Crystal; Space group; Case; Functional; Remark; Result
amorphous Al2O3 on amorphous In3GaZn2O8; -; "Zn atom (bonded to 3 O at 1.94 to 2.00 Å and 1 In at 2.75 Å; 2.1 Å from the defect's centre; 1.5 Å into the amorphous In3GaZn2O8 from the interface) at an O vacancy with added 2 H (charge +2; 2.0 Å into the amorphous In3GaZn2O8 from the interface) in a stack"; r2SCAN ΔSCF on HSE06 geometries; "atoms' shifts narrowly missed their lab check; one small model of the interface; includes a wider rearrangement of the stack; the passivant doesn't stay bonded at the defect"; ΔEB(Zn 2p) relative to the same atom in the defect-free system 0.50 eV
wurtzite ZnO; P63mc; Y on Zn's site, charge +1, atom: Zn with 4 O at 1.94 to 2.01 Å, 3.2 Å from the defect; HSE06 ΔSCF on r2SCAN geometries; such values missed their lab check, which had only other elements; Zn 2p core-level binding energy shift from the defect-free crystal 0.55 eV
amorphous InGaZnO4 of low density (5.24 g/cm³); -; "Zn atom (neighbours O at 1.89, 1.90 and 1.99 Å; nearest metal In at 3.30 Å; 2.07 Å from the defect) at an O vacancy (charge +2; the missing O was bonded to 1 Ga and 2 Zn; nearest metals Zn at 2.1 Å, Zn at 3.1 Å, Zn at 3.3 Å, Zn at 3.4 Å and In at 3.4 Å)"; LAK ΔSCF on r2SCAN geometries; "not checked against measurements; a learned potential made the glass; includes a lasting rearrangement of the glass; without the cell's charged background, about 0.2 eV higher per unit of positive charge"; Zn 2p BE shift vs. mean Zn BE of the defect-free film 1.29 eV
amorphous In-Ga-Zn oxide (In:Ga:Zn = 2:2:1); -; "Zn atom (neighbours O at 1.91, 1.97, 2.00 and 2.07 Å; nearest metal Ga at 3.11 Å; 2.37 Å from the defect) at interstitial H (charge +1; as a hydroxyl; nearest metals Zn at 2.4 Å, Zn at 2.4 Å, In at 2.7 Å, In at 3.4 Å and Ga at 3.5 Å)"; HSE06 ΔSCF on r2SCAN geometries; "not checked against measurements; a learned potential made the glass; without the cell's charged background, about 0.2 eV higher per unit of positive charge"; Zn 2p BE shift vs. mean Zn BE of the defect-free film 0.37 eV
amorphous indium gallium zinc oxide with an atomic ratio of In:Ga:Zn = 1:2:1; -; "Zn atom (with a share of the trapped electrons; neighbours O at 1.96, 2.02 and 2.09 Å; nearest metal Zn at 2.55 Å; 1.59 Å from the defect) at an O vacancy (charge 0; the missing O was bonded to 1 Ga and 3 Zn; nearest metals Zn at 1.5 Å, Zn at 1.6 Å, Zn at 1.6 Å, Ga at 2.7 Å and In at 3.5 Å)"; LAK ΔSCF on r2SCAN geometries; "not checked against measurements; a learned potential made the glass"; Zn 2p BE shift vs. mean Zn BE of the defect-free film -0.20 eV
amorphous InZnO_x (In/Zn = 1/3); -; "Zn atom (neighbours O at 1.88, 1.99, 2.03 and 2.08 Å; nearest metal Zn at 2.94 Å; 3.68 Å from the defect) at an O vacancy (charge +2; the missing O was bonded to 4 In; nearest metals In at 2.2 Å, In at 2.5 Å, In at 2.6 Å, In at 2.6 Å and Zn at 2.9 Å)"; r2SCAN ΔSCF; "not checked against measurements; a learned potential made the glass; without the cell's charged background, about 0.2 eV higher per unit of positive charge"; Zn 2p BE shift vs. mean Zn BE of the defect-free film 0.09 eV
amorphous indium gallium zinc oxide with an atomic ratio of In:Ga:Zn = 2:1:3; -; "Zn atom (neighbours O at 1.98, 2.00 and 2.02 Å; H at 1.59 Å; nearest metal In at 2.87 Å; 1.59 Å from the defect) at an O vacancy holding one H (charge +1; as H on metal; the missing O was bonded to 1 In and 2 Zn; nearest metals Zn at 2.0 Å, Zn at 2.2 Å, In at 2.5 Å, Zn at 3.0 Å and In at 3.1 Å)"; LAK ΔSCF on r2SCAN geometries; "not checked against measurements; a learned potential made the glass; without the cell's charged background, about 0.2 eV higher per unit of positive charge"; Zn 2p BE shift vs. mean Zn BE of the defect-free film 0.42 eV
amorphous indium gallium zinc oxide with an atomic ratio of In:Ga:Zn = 1:3:2; -; "Zn atom (neighbours O at 1.86, 1.93 and 1.95 Å; nearest metal Ga at 2.91 Å; 3.51 Å from the defect) at interstitial H (charge +1; as a hydroxyl; nearest metals Ga at 2.4 Å, Ga at 2.5 Å, Ga at 2.5 Å, Ga at 2.7 Å and In at 3.2 Å)"; HSE06 ΔSCF on r2SCAN geometries; "not checked against measurements; a learned potential made the glass; without the cell's charged background, about 0.2 eV higher per unit of positive charge"; Zn 2p BE shift vs. mean Zn BE of the defect-free film 0.86 eV